Simulation summary

pseudomorphic Si0.5Ge0.5 layer on the Si(001) substrate, Ge atom (bonded to 4 Si at 2.40 to 2.60 Å; 3.6 Å from the defect's centre; 0.9 Å into the Si0.5Ge0.5 from the interface) at a Si vacancy (charge -2; 3.5 Å into the Si0.5Ge0.5 from the interface) in a stack
functional: PBEsol ΔSCF on HSE06 geometries
remark: atoms' shifts narrowly missed their lab check; one small model of the interface
Ge 2p core-level shift relative to the same atom in the defect-free structure: -0.72 eV
initial-state contribution to the Ge 2p core-level shift relative to the same atom without the defect: -0.63 eV
final-state contribution to the Ge 2p core-level shift relative to the same atom without the defect: -0.09 eV

Ge-I, In_{Ge}–Li_{i}, at the measured lattice, charge 0, atom: Ge with 3 Ge at 2.43 to 2.46 Å, 1 In at 2.60 Å and 1 Li at 2.85 Å, 2.6 Å from the defect
functional: PBEsol ΔSCF on r2SCAN geometries
remark: such values missed their lab check; one k-point can split like atoms by about 0.3 eV
ΔBE(Ge 2p) vs. defect-free bulk: -0.27 eV

GeO2/Ge(001), Ge atom (bonded to 4 O at 1.65 to 1.81 Å; 1.7 Å from the defect's centre; 4.2 Å into the amorphous GeO2 from the interface) at an O dangling bond (backed by one Ge) (charge -1; 5.1 Å into the amorphous GeO2 from the interface) in a stack
functional: HSE06 ΔSCF
remark: atoms' shifts narrowly missed their lab check; one small model of the interface; includes this model's interface dipole
Ge 2p binding energy minus its mean over interior atoms of the germanium without the defect: 0.24 eV